HSE06 gives Li2BiSbSe4 (R-3m) a theoretical least direct gap of 1.25 eV.